First-principles data

* cubic diamond (carbon), substitutional Ag impurity, charge +2, spin 1/2, about C3v symmetry, nucleus: C with 3 C at 1.47 to 1.50 Å and 1 Ag at 1.90 Å, 3.16 Å from the atom with the most spin, mean of 3 alike: HSE06 carbon-13 contact hyperfine coupling 3.64 MHz, dipolar part of the ¹³C hyperfine interaction, (A∥ − A_iso)/2 4.48 MHz, net unpaired spin inside the atomic Voronoi polyhedron 0.033 electrons, spin-up minus spin-down s occupation in the atom's PAW sphere 0.001 electrons, l = 1 component of the spin population in the atom's PAW sphere 0.020 electrons
* zinc-blende silicon carbide, Mo incorporated on the Si sublattice, 3C polytype, charge 0, spin 1, about Td symmetry, nucleus: C with 3 Si at 1.87 Å and 1 Mo at 2.03 Å, 2.03 Å from the atom with the most spin, mean of 4 alike: PBEsol on HSE06 geometries carbon-13 contact hyperfine coupling -10.4 MHz, dipolar part of the ¹³C hyperfine interaction, (A∥ − A_iso)/2 -0.19 MHz, net unpaired spin inside the atomic Voronoi polyhedron 0.047 electrons